First-principles data

Within r2SCAN+U, by a search for non-collinear orders, FeSc2AlO6 (iron scandium aluminum oxide) (space group No. 157) is found to have a net magnetisation with non-collinear spins allowed of 0.00 μB per formula unit.
Within r2SCAN, Hg2ZnO2 (space group C2) is found to have an elastic shear modulus of 19 GPa and a Young's modulus of elasticity of 52 GPa.
LaRhB (lanthanum rhodium boride) (space group No. 14) was studied in r2SCAN, where its V/N equals 19.0 Å^3/atom.
Within r2SCAN, the (112) surface plane of LiCo2MoN4 (lithium cobalt molybdenum nitride) (space group No. 121) is found to have a surface energy γ of 1.31 J m⁻².
VCo3Pd2 (space group P-62m) was studied in r2SCAN, where its V/N equals 12.8 Å^3/atom.
CoMoF6 (cobalt molybdenum fluoride) (space group No. 148) was studied in r2SCAN+U+rVV10, where its net spin moment equals 0.12 μ_B/atom.
Within r2SCAN, Ti4FeC3 (titanium iron carbide) (space group No. 51) is found to have a bulk modulus B of 162 GPa.
RbSmGaH7 (space group P-1) was studied in r2SCAN, where its formation energy equals -0.39 eV per atom.
Within r2SCAN, V3Mn2Fe intermetallic (space group No. 164) is found to have a mass density of 6.63 g/cm3, a cohesive energy of 4.37 eV per atom and a N(EF) of 0.509 per eV per atom.
RhSb (space group Pnma) was studied in r2SCAN, where its elastic shear modulus equals 64 GPa and its Young's modulus of elasticity equals 167 GPa.
ScAlP2 (space group Pnma) was studied in r2SCAN+rVV10, where its calculated E_gap equals 0.44 eV.
Ca2Cu5O7 (calcium copper oxide) (space group No. 10) was studied in r2SCAN+U+rVV10, where its bulk modulus B equals 120 GPa.